First-principles data

crystal	space group	system	theory	remark	result
In2 Ir1	Fddd, No. 70	biaxially strained by -0.8% in the (010) plane	PBE	-	density of states within about 0.4 eV of the Fermi level 0.536 states/eV per atom; energy relative to the unstrained cell 1.634 meV/atom; mean in-plane stress, positive in tension -1.504 GPa
Pt3 Se8 Ta1	P2/m, No. 10	biaxially strained by +1.2% in the (100) plane	PBE+D3(BJ)	doubtful: the average over energy may be far from the value at the Fermi level itself, and can even change the other way	density of states within about 0.4 eV of the Fermi level 0.372 states/eV per atom
LiAlNbP3	Ama2	on the lattice of LiAlVP3	PBEsol	doubtful: the average over energy may be far from the value at the Fermi level itself, and can even change the other way	density of states within about 0.4 eV of the Fermi level 0.329 states/eV per atom
Mo1 S6 V2	P42/mnm, No. 136	-	r2SCAN+rVV10	-	density of states within about 0.4 eV of the Fermi level 0.706 states/eV per atom
Ti3Nb2VN6	Amm2	+1.5% biaxial strain in the (001) plane	PBEsol	-	density of states within about 0.4 eV of the Fermi level 0.470 states/eV per atom
Co8 Mo1 Nb2 Ti1	P-4m2, No. 115	-	r²SCAN	doubtful	density of states within about 0.4 eV of the Fermi level 1.081 states/eV per atom; spin polarisation near the Fermi level -18.63 %; largest spin moment on one atom 1.761 μB
Mo1 O9 Re2	Cmmm, No. 65	-	PBE	doubtful	density of states within about 0.4 eV of the Fermi level 0.303 states/eV per atom
O8 Ti1 V2 W1	Pm, No. 6	-	LDA	-	density of states within about 0.4 eV of the Fermi level 0.426 states/eV per atom; spin polarisation near the Fermi level 58.57 %; largest spin moment on one atom 1.475 μB
ordered Zr0.5Ti0.5As	P3m1, No. 156	P3m1 site ordering, fraction of unlike pairs = 23%	PBEsol	-	density of states within about 0.4 eV of the Fermi level 0.429 states/eV per atom; energy relative to the P-6m2 order with 27% unlike pairs 2.158 meV/atom
S2 Se6 Ta1 W3	Pm, No. 6	-1.5% strain applied along the [001] axis	PBE+D3(BJ)	-	density of states within about 0.4 eV of the Fermi level 0.253 states/eV per atom; energy relative to the unstrained cell 1.303 meV/atom; uniaxial stress, positive in tension -1.245 GPa
ordered Ta0.5Nb0.5N	P3m1, No. 156	-1% strain applied along the [11-20] axis	AM05	-	density of states within about 0.4 eV of the Fermi level 0.188 states/eV per atom
Mo6FeSe8	R-3	-	PBEsol	-	density of states within about 0.4 eV of the Fermi level 0.612 states/eV per atom; spin polarisation near the Fermi level -17.28 %; largest spin moment on one atom 2.993 μB